Calculated properties

formula & symmetry & case & functional & remark & result & experiment \\
\hline
vanadium dioxide(M) & - & - & HSE06 hybrid DFT & - & calculated band gap 1.2 eV & band gap 0.7 eV (300 K) \\
MgCdGe2P4 & I-4 & - & phonons at Γ and the response to a field (r²SCAN+rVV10) & - & static permittivity, as AMSET was given it 11.7; polar phonon's effective energy 44 meV & - \\
CaZn2 & Imma & - & phonons alone in r²SCAN, at 300 K & - & mean free path of electrons at 300 K in r2SCAN, with any correction for spin-orbit coupling 7.8 nm; phonon-limited resistivity at 300 K in r2SCAN, with any correction for spin-orbit coupling 21.22 μΩ cm & - \\
Ca2Sn3O8 & C2/m & temperature: 300 & Boltzmann equation in PET-MAD, on a structure that the potential relaxed and DFT didn't & - & share of the lattice thermal conductivity that is tunnelling between modes at 300 K by the Boltzmann equation in a learned potential 2.81 %; share of the heat-carrying phonons' scattering that is by four-phonon collisions at 300 K by the Boltzmann equation in a learned potential 3.0 %; free path beyond which half of the heat is carried at 300 K by the Boltzmann equation in a learned potential 67.5 nm; lattice thermal conductivity along a at 300 K by the Boltzmann equation in a learned potential 7.05 W/(m K); lattice thermal conductivity along b at 300 K by the Boltzmann equation in a learned potential 11.57 W/(m K); lattice thermal conductivity along c at 300 K by the Boltzmann equation in a learned potential 11.51 W/(m K) & - \\
La2PdAl4Ge2 & I4/mmm & - & r2SCAN meta-GGA & - & formation energy -0.7 eV/atom & - \\
MnTiSe4 & P2/m & - & r2SCAN meta-GGA & the magnetic order is undecided & net magnetic moment 0.5 μB/atom & - \\
kagome-staircase nickel orthovanadate & - & temperature: 300 & Boltzmann equation in r²SCAN+U & without scattering by spins & mean lattice thermal conductivity in r2SCAN+U at 300 K 12.48 W/(m K); lattice thermal conductivity in its worst direction at 300 K by the Boltzmann equation in r2SCAN+U 10.57 W/(m K); ratio of the best direction's lattice thermal conductivity to the worst's at 300 K by the Boltzmann equation in r2SCAN+U 1.32 & - \\
Sc2IrO6 & P42/mnm & - & r2SCAN meta-GGA & - & bulk modulus 195 GPa & - \\